Computed values

1. substitutional nitrogen impurity (N_O) in an amorphous oxide of Ga and Zn in the atomic ratio 1:5, charge 0, with N bonded to Ga at 1.86 Å, Zn at 1.93 Å, Zn at 2.02 Å, Zn at 2.08 Å: r2SCAN meta-GGA (remark: a learned potential made the glass) Bader charge of that N -1.25 e